- orthorhombic Ga2AlN3 (Immm, no. 71): PET-OMat-S (machine-learned potential) energy of formation -0.43 eV per atom
- monoclinic RuCo4Si10 (C2/m, no. 12): r²SCAN+rVV10 density of states within about 0.4 eV of the Fermi level 0.372 states/eV per atom
- trigonal Si2GeSn (P3m1, no. 156), (11-20) slab, H-terminated 4.1 Å slab: DFT-r2SCAN (remark: doubtful: it includes the strain energy of another functional's geometry) surface energy relative to the bulk and H2 molecules 0.206 J/m²
- monoclinic Mo3Ag2 (C2/m, no. 12), (100) slab, film 6.8 angstroms in thickness: PET-OMAD-S (machine-learned potential) surface energy 2.75 J/m²
- rhombohedral InAlO3 (R32, no. 155): HSE06@PBE calculated band gap 4.16 eV
- Ga2AlP2As (Cm): DFT-PBE hole mass (harmonic mean over directions) 0.224 m_e
- Hf3ZrO8 (I-42m): DFT-r2SCAN lattice constant a 5.051 Å, lattice constant c 10.38 Å, density 9.469 g/cm³, mean distance to the nearest neighbour 2.052 Å, mean distance from Zr to its 4 nearest neighbours 2.078 Å
- monoclinic SnSi2Ge3N8 (Pm, no. 6): PET-OMAD-S (machine-learned potential) volume 12.2 Å³ per atom